Calculated properties

InAl₄P₅(100) surface (I-4, No. 82), thickness t = 13.1 Å by DFT (PBEsol) (remark: doubtful: the cell isn't fully relaxed) → surface energy γ 1.6 J m⁻²